| Formula | Space group | System | Theory | Result |
|---|---|---|---|---|
| Y$_4$Ge | P2$_1$/c | ISPIN = 1 | DFT-r2SCAN | density ρ 4.79 g/cm3; E$_{coh}$ 4.48 eV per atom; density of states at the Fermi level 1.409 per eV per atom |
| Cu$_3$TaO$_4$ | I$\bar{4}$ | - | DFT-r2SCAN | magnetic moment 0.00 μ_B/atom |
| (110) Bi$_5$Fe$_7$O$_{18}$ surface | C2 | - | DFT-r2SCAN | surface energy per unit area 0.64 J/m^2 |
| PdTiO$_4$ | I4$_1$md | - | r2SCANh | average volume per atom 10.4 A^3/atom |
| PtAlNbO6 | Pna21 | - | DFT-r2SCAN | density ρ 6.61 g/cm3; signed distance to the hull of all other phases (positive above) 117 meV/atom; E$_{coh}$ 5.79 eV per atom |
| SrScZrN$_3$ | P6$_3$mc | - | DFT-r2SCAN | average volume per atom 13.5 A^3/atom |
| YCrNbO$_7$ | P$\bar{1}$ | - | r2SCAN+rVV10 | density ρ 4.34 g/cm3; signed distance to the hull of all other phases (positive above) 90 meV/atom; E$_{coh}$ 6.20 eV per atom |
| TiNb3S6 | Cmc21 | double counting: fixed, bands: pbesol, kelvin: 600 | PBEsol+DMFT at 600 K with a fixed double counting, paramagnetic | band gap of the paramagnetic state from DMFT 0.0 eV; effective mass enhancement from dynamical mean-field theory 1.62; Sommerfeld parameter γ per f.u. in dynamical mean-field theory (DMFT) 23.5 mJ/(mol K²); DMFT long-time local moment along one axis in the paramagnetic state, maximum over sites 0.65 Bohr magnetons; max. local √⟨m_z²⟩ (DMFT) 1.67 Bohr magnetons |
| palladium sesquioxide (Pd$_2$O$_3$) | Cmce | - | DFT-r2SCAN | average volume per atom 11.0 A^3/atom |
| CoFeNb$_2$Te$_4$ | P3m1 | double counting: fixed, kelvin: 600 | PBEsol+DMFT at 600 K with a fixed double counting | share of the density of states projected onto magnetic ions at the poorer gap edge in dynamical mean-field theory (0 if there is no gap or a wide band sets it) 0.00 % |
| La$_3$Pd$_7$Ge$_4$ | C2/m | - | anisotropic Eliashberg theory in r2SCAN | superconducting transition temperature from anisotropic Eliashberg theory with the r2SCAN functional 0.9 K |
| NaRaP | P63/mmc | (10-12) surface | DFT-r2SCAN | surface energy per unit area 0.52 J/m^2 |
| Zn$_2$Al$_2$PN$_5$ | Pna2$_1$ | - | r2SCAN+rVV10 | average volume per atom 10.4 A^3/atom |
| (331) C15 ScNi$_2$ surface | - | ISPIN = 1 | DFT-r2SCAN | surface energy per unit area 2.08 J/m^2 |
| gallium ferrite (FeGaO$_3$) | C2/m | - | r2SCAN+U | average volume per atom 10.8 A^3/atom |
| TiNb$_4$Se$_8$ | P6$_3$/mmc | double counting: fixed, bands: r2scan, kelvin: 600 | r2SCAN+DMFT at 600 K with a fixed double counting, paramagnetic | band gap of the paramagnetic state from DMFT 0.0 eV; effective mass enhancement from dynamical mean-field theory 1.42; Sommerfeld parameter γ per f.u. in dynamical mean-field theory (DMFT) 10.1 mJ/(mol K²); DMFT long-time local moment along one axis in the paramagnetic state, maximum over sites 0.46 Bohr magnetons; max. local √⟨m_z²⟩ (DMFT) 1.67 Bohr magnetons |
| V$_2$ReMn | Fm$\bar{3}$m | double counting: fixed, bands: r2scan, kelvin: 600 | r2SCAN+DMFT at 600 K with a fixed double counting | share of the density of states projected onto magnetic ions at the poorer gap edge in dynamical mean-field theory (0 if there is no gap or a wide band sets it) 0.00 % |
| Rh$_6$BeAl$_5$ | P4/mmm | - | DFT-r2SCAN | density ρ 8.24 g/cm3; signed distance to the hull of all other phases (positive above) -5 meV/atom; E$_{coh}$ 5.63 eV per atom; density of states at the Fermi level 0.15 per eV per atom |
| Ba3La2Sb4 | I4/mmm | - | DFT-r2SCAN | average volume per atom 44.4 A^3/atom |
| BiSbO2Se | I4mm | - | r2SCAN+rVV10 | formation energy from the elements -1.08 eV per atom |
| Cu$_2$Ga$_2$TaSe$_5$ | C2/m | - | r2SCAN+rVV10 | density ρ 6.71 g/cm3; signed distance to the hull of all other phases (positive above) 85 meV/atom; E$_{coh}$ 4.17 eV per atom; density of states at the Fermi level 0.13 per eV per atom |
| BeSc$_2$SiO$_6$ | P2$_1$/c | - | DFT-r2SCAN | average volume per atom 8.6 A^3/atom |
| Ti$_3$CrN | Pm$\bar{3}$m | u: 5.8, double counting: fixed, bands: r2scan, kelvin: 600 | r2SCAN+DMFT at 600 K with U = 5.8 eV and a fixed double counting, paramagnetic | band gap of the paramagnetic state from DMFT 0.0 eV; DMFT long-time local moment along one axis in the paramagnetic state, maximum over sites 2.38 Bohr magnetons; max. local √⟨m_z²⟩ (DMFT) 3.11 Bohr magnetons |
| Y3Rh2Ge | C2/c | - | DFT-r2SCAN | calculated band-gap energy 0.00 eV |